First-principles data

When the (001) surface of RuTeSe (space group Pmn21) is calculated with DFT (r2SCAN) (remark: may be polar), the surface formation energy is 1.07 J m-2.
When a (110)-oriented surface of ScFe3Co4 (space group Im-3m) is calculated with DFT (r2SCAN), the surface formation energy is 2.30 J m-2.
We ran r²SCAN+rVV10 on the (010) surface of TiP2O6S (space group Fdd2) and found that its surface formation energy is 0.66 J m-2.
We ran DFT (r2SCAN) on a (011)-oriented surface of FeCoSi2 (space group P21/m) and found that its surface formation energy is 1.91 J m-2.
When a (0001)-oriented surface of BaBi2O4 (space group R-3m) is calculated with r²SCAN+rVV10, the surface formation energy is 0.16 J m-2.
When a (310)-oriented surface of BaTaO3 (space group Pm-3m) is calculated with DFT (r2SCAN), the surface formation energy is 1.25 J m-2.
When the (11-20) surface of Ag3Au3Ge10P12 (space group R3m) is calculated with r²SCAN+rVV10 (remark: perhaps lowered by a distortion), the surface formation energy is 0.82 J m-2.
We ran r²SCAN+rVV10 on a (01-1)-oriented surface of nitrosyl hexafluorophosphate (space group P1) and found that its surface formation energy is 0.23 J m-2.